Computed values

formula & space group & system & method & remark & result \\
\hline
YbAuSb & P63mc & (10-10) surface, 4.0 Å film & PBEsol & - & calculated band gap 0.0 eV \\
Nb2Mo2Co3 & P3m1 & - & PBEsol & - & shear modulus (Hill average) 137.5 GPa; Young's modulus (Hill average) 349.6 GPa; highest zone-centre vibration of the computed cell 371.8 cm⁻¹; Poisson's ratio (Hill average) 0.271; longitudinal speed of sound in a polycrystal 6.711 km/s; transverse speed of sound in a polycrystal 3.760 km/s \\
SrLaAsS & #160 & - & PBEsol & doubtful & mean electronic relative permittivity 9.843; long-wavelength refractive index (mean over directions) 3.137 \\
cesium potassium molybdenum bromide Cs$_{2}$KMoBr$_{6}$ & #225 & - & HSE06 & - & volume 38 Å³ per atom \\
MoPt2Se5Te & Cm & - & r²SCAN+rVV10 & - & mean distance from Se to its 3 nearest neighbours 2.544 Å \\
Sc2HfIr3 & P4/mmm & - & HSE06 & doubtful: it includes the strain energy of another functional's geometry & energy of formation -1.2 eV per atom \\
copper gallium telluride CuGa$_{2}$Te$_{4}$ & #111 & - & HSE06 & - & density of states within about 0.4 eV of the Fermi level 0.374 states/eV per atom \\
barium silver silicide BaAgSi & #198 & (001)-oriented surface, 6.8 Å film & PBEsol & - & work function 3.5 eV \\
Ni3C & P6322 & (11-20) surface, 11.3 Å film & GAM & - & calculated band gap 0.0 eV \\
Zr$_{3}$Sc$_{5}$Pb$_{8}$ intermetallic & #8 & - & r2SCAN & - & energy of formation -0.4 eV per atom \\
Hf$_{3}$TiS$_{4}$Se$_{4}$ & #6 & - & r²SCAN+D3(BJ) & - & hole mass (harmonic mean over directions) 0.663 m_e \\
SrMgSn & Pnma & (100) surface, 16.2 Å film & r2SCAN & - & mean distance to the nearest neighbour 3.054 Å; distance between the film's outermost nuclei 15.59 Å; shortest distance between two atoms 2.770 Å \\
Rb$_{2}$GeCl$_{4}$Br$_{2}$ & #139 & S$_\text{Cl}$ center, 1 in 16 & PBEsol & - & substitution energy 2.5 eV \\
ScPd$_{5}$Ag$_{2}$ intermetallic & #139 & (100)-oriented surface, 8.0 Å film & WC & - & density of states within about 0.2 eV of the Fermi level 0.515 states/eV per atom \\
tetragonal potassium borohydride & - & (001)-oriented surface, 9.8 Å film & MS2 & - & electron affinity 0.6 eV \\
SrPd2Ga3 & P6/mmm & neutral Ga vacancy, 36-atom cell & r2SCAN & - & mean outward shift of the defect site's first shell of neighbours 0.006 Å; largest shift of a host atom 0.086 Å \\
CsCl-type CaPd & - & (110)-oriented surface, 12.3 Å film & HSE06 & - & work function 3.0 eV \\
Au$_{3}$Cu intermetallic & #47 & (110)-oriented surface, 8.1 Å film & vdW-DF-cx & - & work function 5.0 eV \\
CsRbMg2Bi2 & P4mm & neutral Bi vacancy (site 1 of 2), 24-atom cell & r²SCAN+D3(BJ)-ATM & doubtful & net spin moment of the cell 1 μB \\
TaW$_{3}$S$_{2}$Se$_{6}$ & #6 & As$_\text{Se}$ center (site 5 of 6), 1 in 12 & rVV10 & - & density of states within about 0.4 eV of the Fermi level 0.455 states/eV per atom \\
Pt$_{2}$GeSi & #26 & (100)-oriented surface, 9.1 Å film & r2SCAN & - & work function 4.9 eV \\
K8Na3Tl13 & R-3m & - & r2SCAN & - & density of states within about 0.4 eV of the Fermi level 0.432 states/eV per atom \\
TiSnS$_{2}$Se$_{2}$ & #44 & (110)-oriented surface, 15.3 Å film & PBEsol & - & electron affinity 5.5 eV \\
K$_{4}$MgCdSn$_{2}$ intermetallic & #187 & (11$\bar{2}$0)-oriented surface, 13.0 Å film & HSE06 & - & calculated smallest direct gap 0.225 eV \\
WPt$_{5}$Zn$_{4}$ intermetallic & #123 & (101)-oriented surface, 5.5 Å film & PBEsol & - & density of states within about 0.2 eV of the Fermi level 0.433 states/eV per atom \\
Ta$_{3}$Ru intermetallic & #223 & Fe$_\text{Ru}$ center, 1 in 8 & PBEsol & - & substitution energy 0.8 eV \\
chalcopyrite copper indium telluride & - & W$_\text{In}$ center, 25% W & LDA & doubtful: the moment doesn't fit the electron count, so bands are partly filled on this k-mesh & net spin moment of the cell 0.874 μB; largest spin moment on one atom 0.622 μB \\
zirconium titanium niobium nitride ZrTi$_{4}$NbN$_{6}$ & #10 & Nb$_\text{Ti}$[0] center (site 1 of 2), 24-atom cell, from the pure elements & MS1 & doubtful: it includes the strain energy of another functional's geometry & defect formation energy 1.4 eV \\
Mo$_{2}$SeTe$_{3}$ & #8 & - & r²SCAN+rVV10 & - & energy of formation -0.4 eV per atom \\
ScPtSn intermetallic & - & film, in (10$\bar{1}$0) orientation,, about 8 Å thick, with Ni for the outermost Pt & PBEsol & - & work function 4.6 eV \\
Te2SeSO8 & No. 8 & - & MS2 & doubtful: it includes the strain energy of another functional's geometry & energy of mixing from TeSeO4 and TeSO4 in the Ima2 structure -0.486 meV/atom \\
iron gallium germanide Fe$_{6}$GaGe & #225 & - & vdW-DF-cx & - & volume 12 Å³ per atom \\